Simulation summary

Cl transfer from adsorbed Al(N(CH3)2)2Cl to the Al-terminated RuAl(100) surface to leave adsorbed Al(N(CH3)2)2
functional: harmonic transition-state theory on RPBE//rev-vdW-DF2
log10 of the forward rate constant in s⁻¹ at 200 °C: 7.4
log10 of the forward rate constant in s⁻¹ at 300 °C: 8.5
log10 of the forward rate constant in s⁻¹ at 400 °C: 9.2
log10(k_rev/s⁻¹) at 300 °C, per site at unit coverages: 9.9
base-10 logarithm of the reactive sticking coefficient at 300 °C: 0.0